DFT results

RbNaHg2Br6 in R-3 was studied in HSE, where its formation energy from the elements equals -1.10 eV per atom.
In6GaAs2Sb5 in R3m, No. 160 was studied in PET-OMAD-S (machine-learned potential), where its formation energy from the elements equals -0.08 eV per atom.
Y3Co2Ni in P4/mmm, No. 123 was studied in HSE (remark: doubtful: it includes the strain energy of another functional's geometry), where its formation energy from the elements equals -0.37 eV per atom.
A 2D sheet of CaMnCl6 in C2, No. 5 (1 layer thick) was studied in r2SCAN+rVV10, where its formation energy from the elements equals -1.74 eV per atom.
Ta2NbMo9 in Immm was studied in LDA (remark: doubtful: it includes the strain energy of another functional's geometry), where its formation energy from the elements equals -0.10 eV per atom.
Pb2Cd2S3Te in Cm, No. 8 was studied in GAM (remark: doubtful: it includes the strain energy of another functional's geometry), where its formation energy from the elements equals -0.29 eV per atom.
Within WC, Fe3CoNi6 in P21/m, No. 11 (remark: doubtful: it includes the strain energy of another functional's geometry) is found to have a formation energy from the elements of -0.05 eV per atom.
Hf5SSe9 in Cm was studied in r2SCAN+D3(BJ), where its formation energy from the elements equals -1.60 eV per atom.
Na2BiInSe4 in P2/m, No. 10 was studied in PET-OMat-S (machine-learned potential), where its formation energy from the elements equals -0.76 eV per atom.
Within r2SCAN+rVV10, L12-ordered AgCu3 (remark: doubtful: it includes the strain energy of another functional's geometry) is found to have a formation energy from the elements of 0.10 eV per atom.
Within GGA-PBEsol, RhAsS in P213, No. 198 is found to have a formation energy from the elements of -0.72 eV per atom.
Experimentally, CaZrO3 (Pnma) has a formation enthalpy of -1766.9 kJ/mol (perovskite, 298.15 K). orthorhombic perovskite CaZrO3 was studied in LDA (remark: doubtful: it includes the strain energy of another functional's geometry), where its formation energy from the elements equals -3.73 eV per atom.
TiAgIn in C2/m, No. 12 was studied in HSE (remark: doubtful: it includes the strain energy of another functional's geometry), where its formation energy from the elements equals -0.12 eV per atom.
Within HSE, MgHgS2 in Cm, No. 8 (remark: doubtful: it includes the strain energy of another functional's geometry) is found to have a formation energy from the elements of -0.86 eV per atom.
Within r²SCAN, Sn2GeSi2C in Cm, No. 8 is found to have a formation energy from the elements of 0.44 eV per atom.
SrPb2Te2Se in C2, No. 5 was studied in HSE, where its formation energy from the elements equals -1.01 eV per atom.
Ca2Sn2Se3S in I4/mmm, No. 139 was studied in HSE, where its formation energy from the elements equals -1.31 eV per atom.
Sc5GeSe5 in C2/m, No. 12 was studied in PET-OMAD-S (machine-learned potential), where its formation energy from the elements equals -1.61 eV per atom.
PbClBr in Pnma, No. 62 was studied in vdW-DF3-opt2 (remark: doubtful: it includes the strain energy of another functional's geometry), where its formation energy from the elements equals -1.29 eV per atom.
Within BEEF-vdW, a 2D sheet of UNI in P4/nmm, No. 129 (1 layer thick) is found to have a formation energy from the elements of -1.45 eV per atom.
Fe3Co3Pt2 in Fmmm was studied in HSE (remark: doubtful: it relaxed to a cell whose proportions differ from the given one's by over 8%), where its formation energy from the elements equals -0.43 eV per atom.
Within LDA, CaSc4Ni5 in P4/mmm, No. 123 (remark: doubtful: it includes the strain energy of another functional's geometry) is found to have a formation energy from the elements of -0.39 eV per atom.
Within HSE, Sc4RhPt2Zn in R-3m, No. 166 (remark: doubtful: it includes the strain energy of another functional's geometry) is found to have a formation energy from the elements of -1.13 eV per atom.
V2Al3 in C2/m, No. 12 was studied in optPBE-vdW, where its formation energy from the elements equals -0.23 eV per atom.